Simulation summary

Crystal  Symmetry  System  Method  Remark  Calculated Eg [eV]  experiment
(10-10)-oriented Ta2NbC3 surface  P-3m1  10.9 Å thick film  hybrid DFT (HSE06)  -  0.00  -
Ti4MnIr  -  (110)-oriented slab, ~8 Å thick, outermost Ir replaced by Cu  HISS  -  0.00  -
YIrSi  Pnma  (010) surface, 8.4 Å film  hybrid DFT (HSE06)  -  0.00  bulk YIrSi (Pnma): band gap = 0 eV (a metal, no gap)
ScTaN2O  Ima2  -  r²SCANh  -  1.91  -
YbZnPb  -  (10-10)-oriented slab, around 8 Å in thickness  hybrid DFT (HSE06)  -  0.00  -
SrOs2O6  P-31m  -  hybrid DFT (HSE06)  doubtful  0.26  -
(100)-oriented BaCaZnP2 surface  Cmc2_1  4.2 Å thick film  DFT (PBEsol)  -  1.02  -
(11-20)-oriented La2IrAg surface  R-3m  4.2 Å thick film  HISS  -  0.00  -
HfZr2S6  P-31m  -  HSE12  -  1.98  -
(10-10)-oriented Rb2NaIrBr6 surface  P-3m1  19.1 Å thick film  hybrid DFT (HSE06)  -  3.27  -
(100)-oriented Ba2MgF6 surface  I4/mmm  8.0 Å thick film  hybrid DFT (HSE06)  -  7.62  -
(100)-oriented VNi3 surface  Pmmn  8.1 Å thick film  DFT (PBEsol)  -  0.00  -
iron indium selenide (FeIn2Se4)  I-42m  (101) slab, 5.1 Å thick film  hybrid DFT (HSE06)  -  1.98  -
ordered Al0.25In0.75N  Amm2  -  hybrid DFT (HSE06)  -  1.46  -
CaSc2Pd2  P4/mbm  (100) surface, 7.8 Å film  optPBE-vdW  -  0.00  -
yttrium orthoaluminate (YAlO3)  Pnma  (001) slab, 10.3 Å thick film  HSE12  -  5.53  -